Simulation summary

According to transition-state theory on r2SCAN+rVV10, butanoic acid adsorbed on Mo(110) (clean surface) (1.12 nm² cell, gas at 10 Pa) has a log10 of the equilibrium fractional coverage by the intact molecule, ignoring reactions (250 °C) of 0.0.
According to transition-state theory on HSE06-D3(BJ)//r2SCAN+rVV10, H2O adsorbed on a full inhibitor layer of (dimethylamino)trimethylsilane (bound by SiMe3(NMe2) + H* → SiC3H9* + C2H7N; 0.7 per nm²) on methylated amorphous SiO2 (a model of SiOCH), with 2.8 Si-CH3 and 1.4 OH per nm² (1.45 nm² cell, gas at 10 Pa) (remark: r2SCAN+rVV10 missed its lab check on layers' densities and losses; one patch of a glass that a learned potential made; the slab may have a lower form) has a log10 of the equilibrium fractional coverage by the intact molecule, ignoring reactions (250 °C) of -7.9.
At the transition-state theory on optB88-vdW//r2SCAN+rVV10 level, tricarbonyl(2,3-dimethylbutadiene)ruthenium adsorbed on AlN(0001) surface terminated by NH₂ on three quarters of the top Al and by NH₃ on the remaining quarter (1.00 nm² cell, gas at 10 Pa) (remark: not checked against measurements; the polar slab has an unscreened field) shows a log10 of the equilibrium fractional coverage by the intact molecule, ignoring reactions (250 °C) of -7.1.
At the transition-state theory on HSE06-D3(BJ)//r2SCAN+rVV10 level, Mo(CO)6 adsorbed on a full inhibitor layer of HCOOH (bound by HCOOH + OH* → CHO2* + H2O; 4.5 per nm²) on amorphous Al₂O₃ with 7.2 OH per 100 Å² of surface (1.11 nm² cell, gas at 10 Pa) (remark: not checked against measurements; one patch of a glass that a learned potential made; the slab has a lower form; with estimated vibrations) shows a log10 of the equilibrium fractional coverage by the intact molecule, ignoring reactions (250 °C) of -7.1.
According to transition-state theory on r2SCAN+rVV10, bis(ethylcyclopentadienyl)ruthenium adsorbed on a full inhibitor layer of diethyl sulfide (bound by Et2S → C4H9S* + ½ H2; 2.7 per nm²) on Cu(111) (clean surface) (1.48 nm² cell, gas at 10 Pa) (remark: not checked against measurements; with estimated vibrations) has a log10 of the equilibrium fractional coverage by the intact molecule, ignoring reactions (250 °C) of -8.9.
According to transition-state theory on optB88-vdW//r2SCAN+rVV10, (cyclopentadienyl)tris(dimethylamido)hafnium adsorbed on a full inhibitor layer of hexanethiol (bound by HexSH → C6H13S* + ½ H2; 6.1 per nm²) on W(110) (clean surface) (1.48 nm² cell, gas at 10 Pa) (remark: not checked against measurements; with estimated vibrations) has a log10 of the equilibrium fractional coverage by the intact molecule, ignoring reactions (250 °C) of -10.6.
According to transition-state theory on r2SCAN+rVV10, tetrakis(dimethylamido)hafnium adsorbed on a full inhibitor layer of 3-hexyne (bound by hexyne + H* → C6H11*; 2.8 per nm²) on Cu2O(100) with 5.6 bridging OH per nm² (a model of copper's native oxide) (1.43 nm² cell, gas at 10 Pa) (remark: not checked against measurements; with estimated vibrations) has a log10 of the equilibrium fractional coverage by the intact molecule, ignoring reactions (250 °C) of -10.4.
At the transition-state theory on optB88-vdW//r2SCAN+rVV10 level, bis(cyclopentadienyl)dimethylhafnium adsorbed on model native oxide of Mo: a-MoO₃, 4.1 OH nm⁻² (1.46 nm² cell, gas at 10 Pa) (remark: not checked against measurements; one patch of a glass that a learned potential made) shows a log10 of the equilibrium fractional coverage by the intact molecule, ignoring reactions (250 °C) of -5.4.